DFT results

* Ti$_2$InN (space group No. 194), Hf atom occupying an In lattice site, 12.5% Hf doping: r2SCAN+SOC mean density of states in a window of roughly ±0.4 eV centred on E$_F$ 0.560 states/eV per atom
* RuB (space group P63/mmc), (10-10) surface, 7.4 Å film: vdW-DF-C09 E$_{vac}$ − E$_F$ 5.1 eV